HSE06 predicts that the point defect Ta_i in monoclinic hafnium dioxide (P21/c) (total magnetic moment 0 μB for q = +3 and 1 μB for q = +2) (remark: the spin is unsure; a lower electronic state was found; such values missed their lab check) has a spectral width of the emission at T = 0 K (e⁻ capture, initial q = +3) of 0.48 eV.